A (010) slab of In2AlF6 in C2/m, monoclinic (film thickness 3.6 Å) was studied in r²SCAN (remark: doubtful), where its work function Φ equals 5.60 eV.